Computed values

| compound | system | method | remark | result |
|---|---|---|---|---|
| CCOH adsorbed on Ru(10-15) | - | rev-vdW-DF2 | this method missed its lab check | ΔE<sub>f</sub> (vs. CH<sub>4</sub>(g), H<sub>2</sub>O(g), H<sub>2</sub>(g)) 1.80 eV |
| SiHI<sub>2</sub> adsorbed on the Mo (111) facet | - | optB88-vdW//rev-vdW-DF2 | the same calculation in rev-vdW-DF2 missed its lab check; some starts fell apart, so it may be short-lived | ΔE<sub>f</sub> (vs. HI(g), SiH<sub>4</sub>(g), H<sub>2</sub>(g)) -4.32 eV |
| SiH<sub>3</sub>SiH<sub>2</sub>* on Rh(111) at an acac precoverage of 1.3 nm⁻² | 1.57 nm² cell, acac: acetylacetonate | RPBE//rev-vdW-DF2 | the same calculation in rev-vdW-DF2 missed its lab check on clean surfaces | formation energy relative to SiH<sub>4</sub>(g) and H<sub>2</sub>(g) 1.75 eV |